DFT results

crystal; space group; case; method; remark; result
amorphous Al2O3 with 7.2 OH groups/nm²; -; Si atom (bonded to 2 H and 2 N) of intact adsorbed SiH2(NMe2)2, coverage 0.90 per nm²; r²SCAN ΔSCF on r²SCAN+rVV10 geometries; "its lab check passed, but had no case like this; one small patch, and a learned potential made the glass; the surface is metastable, as it has a lower form"; Si 2p3/2 binding energy (referenced to the vacuum level of the adsorbate-free surface, calibrated to one measured line) 106.77 eV
hafnium orthosilicate; I4_1/amd; V_Si defect, net spin 3 μB at charge +1 and 2 μB at charge 0; r²SCAN; "the same atoms are lower as another defect; the spin is unsure; this method missed its lab check"; "(+1/0) thermodynamic transition level above the valence band edge 0.69 eV; (+1/0) thermodynamic transition level below the conduction band edge 5.30 eV"
perovskite SrZrO3; -; (001) film at -1% biaxial strain, space group P21/m; PBEsol; not checked against measurements; "strain energy relative to the unstrained cell 12.3 meV per formula unit; mean of the two in-plane principal stresses (tension taken as positive) -3.0 GPa"
the reaction NH3* + I* → NH2* + HI* on Al/Ni-terminated NiAl(110); -; -; RPBE//rev-vdW-DF2; -; barrier height from the separately adsorbed reactants 2.02 eV
clean (110) surface of copper; -; -; r²SCAN on r²SCAN+rVV10 geometries; -; WF 4.47 eV
copper dialuminide; I4/mcm; randomly placed interstitial N atoms, 6.2 per 100 lattice sites; PBEsol; -; N(E_F) 0.29 states/(eV atom)
4H-silicon carbide; -; Ti_i defect; r²SCAN with HSE06 band edges; a lower state may be missing; "highest stable charge state 4 e; minimum stable charge q_min 0.00 e"
F on O's site in amorphous In-Zn oxide (In:Zn = 2:1); -; at an O site originally bonded to Zn at 2.07 Å, Zn at 2.10 Å, In at 2.17 Å, In at 2.32 Å, Fermi level at the conduction band minimum, against ½F2 and ½O2; DD-PBE0; "a learned potential made the glass; not checked against measurements; one site in one model; includes a lasting rearrangement of the glass"; charged-state formation energy (q = -1) 1.00 eV